Calculated properties

r2SCAN meta-GGA run on a-In–Ga–Zn–O with cation ratio In:Ga:Zn = 1:3:2, In atom (neighbours O at 2.13, 2.17, 2.28, 2.29 and 2.30 Å; nearest metal Ga at 3.08 Å; 1.85 Å from the defect) with the most spin in its sphere at an O vacancy (charge +1; the missing O was bonded to 2 In and 2 Zn; nearest metals In at 1.9 Å, In at 2.3 Å, Zn at 2.3 Å, Zn at 2.4 Å and Zn at 3.4 Å) (remark: a learned potential made the glass; this form is never the stable one in HSE06) finished: net s spin on the atom (in its PAW sphere) = 0.119 electrons, net p spin on the atom (in its PAW sphere) = 0.059 electrons, net d spin on the atom (in its PAW sphere) = 0.002 electrons
r2SCAN meta-GGA run on amorphous InGaZnO4 (cooled at 270 K/ps), O atom (neighbours Ga at 1.89 Å (which has 3 O), Zn at 2.03 Å (4 O), Ga at 2.10 Å (5 O), In at 2.28 Å (6 O); 2.68 Å from the defect) at an O vacancy (charge +1; the missing O was bonded to 1 In, 1 Ga and 2 Zn; nearest metals Ga at 1.7 Å, In at 2.4 Å, Zn at 2.4 Å, Zn at 2.9 Å and Zn at 3.4 Å) (remark: a learned potential made the glass; the structure isn't a minimum in HSE06; this form is never the stable one in HSE06) finished: net s spin on the atom (in its PAW sphere) = 0.005 electrons, net p spin on the atom (in its PAW sphere) = 0.047 electrons
r2SCAN meta-GGA run on amorphous indium-gallium oxide (1:2 In:Ga), O atom (neighbours Ga at 1.86 Å (which has 4 O), In at 2.07 Å (4 O), In at 2.08 Å (5 O); 1.92 Å from the defect) at an O vacancy (charge +1; the missing O was bonded to 4 In; nearest metals In at 2.2 Å, In at 2.3 Å, In at 2.3 Å, Ga at 3.3 Å and Ga at 3.6 Å) (remark: a learned potential made the glass; it may ionize in a larger cell; this form is never the stable one in HSE06) finished: net s spin on the atom (in its PAW sphere) = 0.012 electrons, net p spin on the atom (in its PAW sphere) = 0.037 electrons
r2SCAN meta-GGA run on a-In–Ga–Zn–O with cation ratio In:Ga:Zn = 2:3:1, In atom (neighbours O at 2.08, 2.09, 2.10 and 2.18 Å; nearest metal Ga at 2.96 Å; 1.67 Å from the defect) with the most spin in its sphere at an O vacancy holding one H (charge 0; as H on metal; the missing O was bonded to 2 In and 2 Ga; nearest metals In at 1.7 Å, Zn at 1.8 Å, Ga at 2.2 Å, Ga at 3.2 Å and Ga at 3.6 Å) (remark: a learned potential made the glass; it may ionize in a larger cell; this form is never the stable one in HSE06) finished: net s spin on the atom (in its PAW sphere) = 0.054 electrons, net p spin on the atom (in its PAW sphere) = 0.057 electrons, net d spin on the atom (in its PAW sphere) = 0.018 electrons